{"compound": "ordered NaIn0.5Al0.5Se0.5S1.5", "space_group": "#1", "method": "r²SCAN", "mean electronic relative permittivity": 4.164, "long-wavelength refractive index (mean over directions)": 2.041}
{"compound": "CsY2TlTe4", "space_group": "#187", "method": "HLE16", "mean electronic relative permittivity": 6.115, "long-wavelength refractive index (mean over directions)": 2.473}
{"compound": "Sc3GaO6", "space_group": "#148", "method": "r2SCAN+D3(BJ)", "mean electronic relative permittivity": 4.176, "long-wavelength refractive index (mean over directions)": 2.043, "birefringence (extraordinary less ordinary index)": -0.015}
{"compound": "In5ScN6", "space_group": "P31m", "method": "AK13", "mean electronic relative permittivity": 6.390, "long-wavelength refractive index (mean over directions)": 2.528}
{"compound": "KTlO2", "space_group": "#166", "method": "PBEsol", "remark": "doubtful", "mean electronic relative permittivity": 5.007, "long-wavelength refractive index (mean over directions)": 2.238}
{"compound": "BaZnTe2O7", "space_group": "Ama2", "method": "r2SCAN+D3(BJ)-ATM", "mean electronic relative permittivity": 3.976, "long-wavelength refractive index (mean over directions)": 1.994}
{"compound": "CdIn2SiAsP3", "space_group": "#8", "method": "PBEsol", "remark": "doubtful", "mean electronic relative permittivity": 11.88, "long-wavelength refractive index (mean over directions)": 3.447}
{"compound": "Ca3AlGa2Si2NbO14", "space_group": "#5", "system": "+0.5% [100] uniaxial strain", "method": "r2SCAN+D3(BJ)-ATM", "mean electronic relative permittivity": 3.286, "long-wavelength refractive index (mean over directions)": 1.813}
{"compound": "Sr3Ti2ZrO9", "space_group": "P-3m1", "system": "-1.2% biaxial strain in the (0001) plane", "method": "r2SCAN+D3(BJ)-ATM", "mean electronic relative permittivity": 5.046, "long-wavelength refractive index (mean over directions)": 2.246, "birefringence (extraordinary less ordinary index)": 0.014}
{"compound": "Al2GaPO7", "space_group": "#8", "method": "BLYP", "mean electronic relative permittivity": 2.986, "long-wavelength refractive index (mean over directions)": 1.728}
{"compound": "SrGaAlTe2S2", "space_group": "#30", "method": "PBEsol", "mean electronic relative permittivity": 6.736, "long-wavelength refractive index (mean over directions)": 2.595}
{"compound": "Rb2P3N3", "space_group": "#69", "method": "r²SCAN", "remark": "doubtful", "mean electronic relative permittivity": 5.179, "long-wavelength refractive index (mean over directions)": 2.276}